{"compound": "Ti7Nb3Ga3Sb3", "space_group": "P-62m", "system": "Al substituting for Sb, 1 in 6", "method": "r2SCAN", "lattice parameter a [angstrom]": 7.823, "cell length c [angstrom]": 5.284, "average nearest-neighbor distance at the 11-coordinate dopant site [angstrom]": 2.753, "atomic volume change ΔΩ/Ω_0 [%]": -0.969}
{"compound": "Pt3TeSe5", "system": "Bi_Te center in a sheet, 1 in 4", "method": "r2SCAN", "substitution energy [eV]": 1.06}
{"compound": "MgZrAu6", "space_group": "C2/m", "system": "Ti substituting for Zr, 1 in 4", "method": "LDA", "density of states within about 0.4 eV of the Fermi energy [states/eV per atom]": 0.396}
{"compound": "trigonal Hf4Cr2CN5", "space_group": "No. 164", "system": "neutral C_i center, 48-atom cell, from the pure elements", "method": "optB86b-vdW", "remark": "doubtful: it includes the strain energy of another functional's geometry", "E_f [eV]": 2.89}
{"compound": "half-Heusler TiCoAs", "space_group": "No. 216", "method": "PBEsol", "isotropic aggregate V_P [km/s]": 6.609, "transverse sound velocity v_t of the polycrystalline aggregate [km/s]": 3.699, "Debye temperature derived from elastic moduli [K]": 506.8}
{"compound": "Cr", "space_group": "Im-3m", "method": "r2SCAN+rVV10", "density of states within about 0.4 eV of the Fermi energy [states/eV per atom]": 0.673}
{"compound": "ZnV2O6", "space_group": "Amm2", "system": "neutral He interstitial, 36-atom cell", "method": "r2SCAN", "largest displacement magnitude among host-lattice atoms [angstrom]": 0.083}
{"compound": "tetragonal SnGe9Si2", "space_group": "No. 115", "system": "In_Sn center, 1 in 4", "method": "r2SCAN", "lattice parameter a [angstrom]": 4.019, "cell length c [angstrom]": 17.24, "average nearest-neighbor distance at the 4-coordinate dopant site [angstrom]": 2.597, "atomic volume change ΔΩ/Ω_0 [%]": -0.075}
{"compound": "trigonal Sc2GaF9", "space_group": "No. 164", "method": "PET-MAD-S 1.6 (machine-learned potential)", "Hill shear modulus [GPa]": 46.46, "VRH Young's modulus [GPa]": 121.1, "maximum phonon frequency at Γ (simulation cell) [1/cm]": 673.8, "energy relative to the composition-weighted average of ScF3 and GaF3 in their Pm-3m forms [meV atom⁻¹]": -4.612, "Voigt-Reuss-Hill Poisson ratio ν_VRH": 0.303, "isotropic aggregate V_P [km/s]": 7.422}
{"compound": "orthorhombic KNa4I5", "space_group": "No. 71", "method": "HSE12", "computed E_g^dir [eV]": 4.878}
{"compound": "orthorhombic Ag7Cu", "space_group": "No. 65", "method": "r2SCAN", "mean atomic volume [Å^3/atom]": 16.6}
{"compound": "trigonal TaW2SnS8", "space_group": "No. 156", "system": "neutral V_W center (site 1 of 2), 36-atom cell, from the pure elements", "method": "r2SCAN+rVV10", "E_f [eV]": 5.22}